Simulation summary

| crystal | symmetry | case | functional | remark | result |
|---|---|---|---|---|---|
| V4Ru3Co | #123 | (110) surface, film thickness 6.3 Å | MACE-MPA-0 (machine-learned potential) | - | surface energy 2.0 J/m2 |
| LiCuIn2Se4 | #121 | neutral In vacancy defect, supercell of 32 atoms | r²SCAN | - | net spin moment of the cell 2.956 μB; largest spin moment on one atom 0.236 μB |
| Cu2CrS4 | #121 | isolated sheet, 1-layer slab | r²SCAN-L | - | theoretical smallest direct gap 0.776 eV |
| Sc2SSe2 | Immm | - | LDA | doubtful: it includes the strain energy of another functional's geometry | formation energy -1.8 eV/atom |
| L21 Co2FeAl | - | Si at the Al position, 1-in-8 replacement | GGA-PBEsol | - | net spin moment of the cell 40.29 μB; largest spin moment on one atom 2.752 μB |
| CoAgCu | #12 | (100) surface, film thickness 11.9 Å | HSEsol | doubtful: the cells may be in different spin or electronic states, so their differences needn't come from the stated change | largest spin moment on one atom 2.058 μB |
| YScRuAg | #99 | (110) surface, film thickness 4.7 Å | HSE | doubtful: it includes the strain energy of another functional's geometry | surface energy 1.3 J/m2 |
| FeCu3O6 | #65 | N at the O position (4-fold site), 1-in-18 replacement | PBEsol+DMFT | not the ground state | largest lasting moment of a d shell in the paramagnet 3.917 μB; largest instantaneous moment of a d shell 4.025 μB |
| MgPtIn | F-43m | - | GGA-PBEsol | - | bulk modulus 93 GPa |
| Ti5P3 | #193 | neutral antisite Ti on the P sublattice, supercell of 32 atoms | GGA-PBEsol | - | density of states within about 0.4 eV of the Fermi level 0.840 states/eV per atom |
| RuIr2Si2 | #164 | - | MACE-MPA-0 (machine-learned potential) | without LO-TO splitting | highest zone-center phonon frequency 345 cm-1 |
| K3H2GeNO3 | P-1 | Sb substituting for Ge, 1 in 4 | r²SCAN+D3(BJ) | - | net spin moment of the cell 1 μB; largest spin moment on one atom 0.214 μB |